Simulation summary

crystal & space group & case & theory & N(E) within ~0.4 eV of EF [states/eV per atom] \\
\hline
CaPd4Ga6 & P-6m2, hexagonal & nickel at the palladium position (Ni_Pd) (9-fold site), 1 in 12 & r²SCAN+rVV10 & 0.333 \\
BaPd8P2 & C2/m, monoclinic & - & PBEsol & 0.426 \\
Pt2SSeTe2 & P-3m1, trigonal & arsenic at the sulfur position (As_S), 1 in 6 & LDA & 0.365 \\
titanium disilicide & P3212, trigonal & zirconium at the titanium position (Zr_Ti), 1 in 9 & r²SCAN+SOC & 0.387 \\